Computed values

We ran DFT-PBE on hexagonal ZrSiC2(11-20) surface in P6_3mc, #186 (d_slab = 8.2 Å) (remark: doubtful: it includes the strain energy of another functional's geometry) and found that its specific surface energy is 1.04 J m-2.
When monoclinic ZrTiAs2Br2 in P2/m, #10 is calculated with DFT (LDA), the electronic density of states near the Fermi level (within about 0.2 eV) is 0.424 states/eV per atom.